[r²SCAN] TlGaF6 [R-3, #148], neutral Ga vacancy defect (Vac_{Ga}), relative to the pure elements, supercell of 32 atoms: defect formation energy = 14.28 eV
[HSE] BaScP2O8 [P-3m1, #164], Sb-for-P substitution (Sb_{P}), 1 out of 6 (remark: doubtful: it includes the strain energy of another functional's geometry): substitution energy = 5.89 eV
[LDA (VWN)] Li2BaAs2 [I4/mmm, #139]: calculated band gap = 0.00 eV
[r²SCAN] double perovskite La2NiPtO6, (010) facet, slab thickness = 11.3 Å: largest spin moment on one atom = 1.463 μB